PdFeOTe (P4/nmm), at 4.5 GPa / r2SCAN meta-GGA (remark: doubtful: this method may have relaxed the cell to another structure than the given one) / DOS within ~0.2 eV of EF: 0.457 states/eV per atom / spin polarization ratio near the Fermi energy: -30.36 % / maximum site-projected spin moment: 3.803 μ_B
AlLa2Y (P4/mmm), on the lattice of MgLa2Y / DFT-LDA / DOS within ~0.2 eV of EF: 1.497 states/eV per atom / average Fermi velocity: 2.676 10⁵ m/s